Computed values

When Au2TeO3 in Pma2 (on the lattice of Ag2TeO3) is calculated with rev-vdW-DF2, the mean distance to the nearest neighbour is 2.047 Å and the mean distance from the Au site to its 6 nearest neighbours is 2.601 Å.

When AgCdN in No. 194 (at the lattice parameters of AgZnN) is calculated with PBEsol, the mean distance to the nearest neighbour is 2.227 Å and the mean distance from the Cd site to its 3 nearest neighbours is 1.939 Å.

When ordered In₀.₂₅Ga₀.₂₅Al₀.₅As₀.₂₅P₀.₅Sb₀.₂₅ in Pm, no. 6 ([001], [010] shear strain component = +2.25%) is calculated with PBEsol, the mean distance to the nearest neighbour is 2.441 Å, the shortest distance from Ga to its first shell of neighbours is 2.374 Å and the longest distance from Ga to its first shell of neighbours is 2.582 Å.

When delafossite ScCuO$_{2}$ in No. 166 (+0.75% shear, axes [11-20] and [1-100]) is calculated with PBEsol, the mean distance to the nearest neighbour is 1.890 Å, the shortest distance from O to its first shell of neighbours is 1.817 Å and the longest distance from O to its first shell of neighbours is 1.817 Å.

When ordered AlP$_{0.25}$As$_{0.75}$ in No. 38 (+1.8% shear, axes [001] and [010]) is calculated with PBEsol, the mean distance to the nearest neighbour is 2.415 Å, the shortest distance from Al to its first shell of neighbours is 2.383 Å and the longest distance from Al to its first shell of neighbours is 2.472 Å.

We ran PBEsol on BaCaSn2O6 in P4/mmm (on the lattice of BaCaTi2O6) and found that its mean distance to the nearest neighbour is 2.107 Å and its mean distance from the Sn site to its 6 nearest neighbours is 1.958 Å.

We ran PBEsol on ScCd in Pm-3m (on the lattice of ScPt) and found that its mean distance to the nearest neighbour is 2.825 Å and its mean distance from the Cd site to its 8 nearest neighbours is 2.825 Å.

When NbW$_{2}$CN$_{2}$ in No. 187 ((0001) biaxial strain, ε$_{∥}$ = -2.4%, ε$_{⊥}$ = 0) is calculated with PBEsol, the mean distance to the nearest neighbour is 2.155 Å, the shortest distance from W to its first shell of neighbours is 2.146 Å and the longest distance from W to its first shell of neighbours is 2.152 Å.

We ran PBEsol on ordered ZnSe$_{0.5}$S$_{0.5}$ in No. 156 (uniaxially strained by +2% along [11-20], zero transverse strain) and found that its mean distance to the nearest neighbour is 2.370 Å, its shortest distance from Zn to its first shell of neighbours is 2.330 Å and its longest distance from Zn to its first shell of neighbours is 2.457 Å.

When ordered MoSe$_{0.25}$Te$_{1.75}$ in No. 6 (uniaxially strained by +1% along [100], zero transverse strain) is calculated with PBE+D3(BJ), the mean distance to the nearest neighbour is 2.679 Å, the shortest distance from Se to its first shell of neighbours is 2.518 Å and the longest distance from Se to its first shell of neighbours is 2.523 Å.

When ZnTe in No. 63 is calculated with PBEsol, the mean distance to the nearest neighbour is 2.839 Å, the lattice constant a is 3.998 Å, the lattice constant b is 6.937 Å, the lattice constant c is 6.605 Å and the mean distance from the Zn site to its 8 nearest neighbours is 2.955 Å.

When CdTiPAs in No. 160 ((0001) biaxial strain, ε$_{∥}$ = +2%, ε$_{⊥}$ = 0) is calculated with PBEsol, the mean distance to the nearest neighbour is 2.414 Å, the shortest distance from As to its first shell of neighbours is 2.545 Å and the longest distance from As to its first shell of neighbours is 2.762 Å.

We ran PBE on In$_{6}$SbBi$_{5}$ in No. 25 ((001) biaxial strain, ε$_{∥}$ = +2%, ε$_{⊥}$ = 0) and found that its mean distance to the nearest neighbour is 3.150 Å, its shortest distance from In to its first shell of neighbours is 3.093 Å and its longest distance from In to its first shell of neighbours is 4.000 Å.

When a 2D slab of ordered W$_{0.5}$Mo$_{0.5}$O$_{3}$ (biaxial strain ε$_{∥}$ = +3%) is calculated with PBE, the mean distance to the nearest neighbour is 1.780 Å, the height between the outermost atoms is 6.188 Å and the shortest distance from O to its first shell of neighbours is 1.672 Å.

When Ni$_{4}$AgCuSn$_{2}$ in No. 166 ((10-10) biaxial strain, ε$_{∥}$ = +1.5%, ε$_{⊥}$ = 0) is calculated with PBE, the mean distance to the nearest neighbour is 2.597 Å, the shortest distance from Sn to its first shell of neighbours is 2.603 Å and the longest distance from Sn to its first shell of neighbours is 3.093 Å.

When a sheet of Bi2SeTe2 (+2% uniaxial strain in its plane, at right angles to a shortest lattice vector, other dimensions held) is calculated with PBE, the mean distance to the nearest neighbour is 3.049 Å, the height between the outermost atoms is 7.359 Å, the shortest distance from Bi to its first shell of neighbours is 2.907 Å and the longest distance from Bi to its first shell of neighbours is 3.289 Å.